1. Y2Sc2AlN5 (Cm, No. 8), point defect Al_Y[0] (site 1 of 2), supercell size: 30 atoms: PBEsol theoretical max. energy gap near EF 0.517 eV, theoretical E_LUMO − E_HOMO 0.517 eV
2. ordered PtGe0.5Si0.5 (Pmc2_1, No. 26): PBE E_f -0.55 eV atom⁻¹
3. Si3Ge2Sn (P3m1, No. 156): PBEsol lattice constant a 4.029 Å, c-axis lattice parameter 19.77 Å
4. tetragonal HfO2, (100) facet, 8.8 Å thick film: PBE CBM depth below vacuum 1.75 eV [experimental value: HfO2 (phase not stated): electron affinity = 2.7 eV]
5. Sn4GeC3 (P-43m, No. 215), point defect Ga_Sn, 12.5% Ga-doped: PBEsol theoretical E_LUMO − E_HOMO 0.000 eV
6. GeSb2Te4, point defect V_Te[0] (next to 3 Ge and 3 Sb) in a sheet, supercell size: 28 atoms: PBE0@PBE theoretical max. energy gap near EF 1.068 eV, theoretical E_LUMO − E_HOMO 1.068 eV
7. galena (PbS) (Fm-3m, No. 225), (001) facet, 12.0 Å thick film: PBE γ_surf 0.14 J/m2
8. ordered Ge0.5Si0.5O2 (Cmmm, No. 65), point defect N_O (next to 2 Ge and 1 Si), 1/16 substitution: PBE+D3(BJ) total magnetization of the cell 1 Bohr magnetons, maximum spin magnetic moment on a single atom 0.533 Bohr magnetons
9. ordered InP0.5Sb0.5 (P3m1, No. 156): PBEsol minimum optical phonon frequency ω_min at the Γ point (imaginary modes negative) 32.51 1/cm
10. Ti3CN2 (I4/mmm, No. 139): r2SCAN D(E) averaged from about 0.2 eV below to about 0.2 eV above EF 0.342 states/eV per atom
11. NiSi (Pmmn, No. 59), point defect V_Si[0], silicon-rich, 32 atoms/cell: PBEsol defect formation enthalpy ΔHf 1.48 eV
12. ordered PbSe0.8Te0.2 (C2/m, No. 12), point defect V_Se[0] (site 1 of 2), supercell size: 30 atoms: AM05 (remark: doubtful: the k-points may have missed a band edge, or a crossing of bands) theoretical max. energy gap near EF 0.691 eV